First-principles data

Within DFT (r2SCAN), Gd on Nb's site in ferroelectric LiNbO3 (R3c) is found to have a minimum Gd–O interatomic distance in charge state +4 of 2.17 Å, a displacement of Gd from the lattice site in charge state +4 of 0.36 Å, a minimum Gd–O interatomic distance in charge state +2 of 2.12 Å, a displacement of Gd from the lattice site in charge state +2 of 0.10 Å, a minimum Gd–O interatomic distance in charge state -2 of 2.16 Å and a displacement of Gd from the lattice site in charge state -2 of 0.04 Å.